Simulation summary

crystal  method  result
single Pd_ad on clean Al2O3(0001) (α phase)  r2SCAN+rVV10  d(ad–O), shortest, most stable site 2.12 angstrom; height above the topmost atom of the clean surface at the most stable adsorption site 1.92 angstrom; Bader charge q in the most favorable site -0.10 e; magnitude of the Hirshfeld atomic spin population N↑ − N↓ of the adatom at the minimum-energy site 0.00 μB
a single Na adatom on bare MgO(100)  r2SCAN+rVV10  shortest adatom–O bond length at the saddle point of the hop with the lowest activation energy 3.25 angstrom; height above the topmost atom of the clean surface at the saddle point of the lowest-barrier hop 2.93 angstrom; net atomic charge from Bader analysis at the saddle of the easiest hop 0.19 e; abs(μ_spin) on the adatom (Hirshfeld, easiest-hop saddle) 0.68 μB
lone Ga adatom on bare anatase TiO2(101)  r2SCAN+rVV10  shortest adatom–O bond length at the saddle point of the hop with the lowest activation energy 1.88 angstrom; height above the topmost atom of the clean surface at the saddle point of the lowest-barrier hop 1.64 angstrom; net atomic charge from Bader analysis at the saddle of the easiest hop 0.76 e; abs(μ_spin) on the adatom (Hirshfeld, easiest-hop saddle) 0.00 μB